* HfNbC2 (R-3m): DFT (r2SCAN) mass per unit volume 10.38 g/cc, energy relative to competing phases -5 meV/atom, cohesive energy (E_coh) 7.90 eV atom⁻¹, density of states at the Fermi level 0.31 per eV per atom